Computed values

formula; symmetry; system; functional; remark; result
orthorhombic CuHgSeBr; Pmma, no. 51; hydrogen interstitial; r²SCAN+rVV10 with HSE06 band edges; -; "transition level above valence band (+1/0) 0.45 eV; transition level below conduction band (+1/0) 1.37 eV; transition level above valence band (0/-1) 1.26 eV; transition level below conduction band (0/-1) 0.56 eV"
cubic In3S4; Fd-3m, no. 227; neutral sulfur vacancy, S-rich; r²SCAN; Another defect let the crystal relax to a form that is 10 meV per atom lower, so the crystal may be unstable, though in a metal so small a gain may come from the sampling of k-points; unrelaxed formation energy 2.58 eV
hexagonal La3CuSiS7; P6_3, no. 173; substitutional magnesium on the copper site; HSE06; -; "transition level above valence band (+1/0) 2.61 eV; transition level below conduction band (+1/0) 0.06 eV"
SrCa4P8; C2/m; O on P's site, site 8j at 0.22 0.35 0.73, in the growth that favours it most; r²SCAN with HSE06 band edges; -; formation energy with Fermi level in mid gap 1.37 eV